[MGGAC] Cd6S3SeTe2 [P3m1, no. 156]: hole mass (harmonic mean over directions) = 0.416 m_e
[GLLB-SC] magnesium cadmium tin sulfide MgCdSnS3 [P3m1, no. 156]: hole mass (harmonic mean over directions) = 0.620 m_e
[DFT (r2SCAN)] AuCd2InS4 [I-42m]: hole mass (harmonic mean over directions) = 0.256 m_e
[TASK] Li2Ga2SeS3 [C2, no. 5]: hole mass (harmonic mean over directions) = 0.696 m_e
[WC] ScGa2AlN4 [Amm2]: hole mass (harmonic mean over directions) = 1.722 m_e
[optB88-vdW] In3GaSe2S2 [Cm]: hole mass (harmonic mean over directions) = 0.390 m_e
[DFT (r2SCAN)] InGa2P2Sb [Cm, no. 8]: hole mass (harmonic mean over directions) = 0.141 m_e
[r²SCAN+D4+SOC] HgMg3SeTe3 [Amm2]: hole mass (harmonic mean over directions) = 0.255 m_e
[DFT (PBEsol)] Sr2SnF8 [C2/m] (remark: doubtful): hole mass (harmonic mean over directions) = 2.437 m_e
[DFT (LDA)] Na2HgSiS4 [I-42m, no. 121]: hole mass (harmonic mean over directions) = 1.223 m_e
[r²SCAN+D3(BJ)-ATM] BaPBiO6 [P312, no. 149] (remark: doubtful): hole mass (harmonic mean over directions) = 4.919 m_e
[DFT (r2SCAN)] potassium iridium sulfide KIrS2 [R3m, no. 160]: hole mass (harmonic mean over directions) = 0.997 m_e
[DFT (PBEsol)] ordered Ga0.2Al0.8N [Imm2, no. 44] (remark: doubtful): hole mass (harmonic mean over directions) = 0.895 m_e
[DFT (r2SCAN)] magnesium tin telluride MgSn5Te6 [C2/m, no. 12]: hole mass (harmonic mean over directions) = 0.101 m_e
[hybrid DFT (HSE06)] cesium lithium zinc oxide CsLiZnO2 [I-4m2, no. 119] (remark: doubtful): hole mass (harmonic mean over directions) = 2.585 m_e
[r²SCAN+rVV10] Pb2Zn3S2Se3 [R3m]: hole mass (harmonic mean over directions) = 0.547 m_e